We ran r²SCAN on the (110) surface of Na2In2SiS6 in Cc and found that its surface formation energy is 0.36 J/m^2.

We ran an estimate of Ce³⁺'s light (r2SCAN+U ΔSCF and a learned potential's force constants) on Gd₂Sn₂O₇ in Fd-3m and found that its estimated Ce³⁺ Stokes shift is 0.29 eV and its estimated FWHM of each of the two Ce³⁺ emission bands at 300 K is 234 meV.

We ran r²SCAN on MnFeCo₂ in P4/mmm and found that its specific surface energy of the easiest face in its most favourable termination is 2.43 J/m^2 and its electron work function for the energetically most favorable surface orientation and termination is 4.83 eV.

When Si on S's site in MgBe2S3 in Cc is calculated with the study of a defect (r2SCAN, against HSE06's band edges), the formation energy of the defect with the Fermi level at mid-gap, under growth conditions that favour it is 2.93 eV.

We ran r²SCAN on a Ta₄Nb₄Ru(2 0 -3) slab in C2/m and found that its surface formation energy is 2.76 J/m^2.

When a Gd₂Os(0 1 1) slab in Pnma is calculated with r2SCAN+rVV10, the vacuum work function is 2.81 eV.

When a La₂CuS₄(1 1 -1) slab in P2₁/c is calculated with r²SCAN, the E_vac − E_VBM is 4.91 eV.

We ran r²SCAN on Ca₁₅HgAl₂₄O₅₂ in R3m and found that its volume per atom is 14.8 A^3/atom.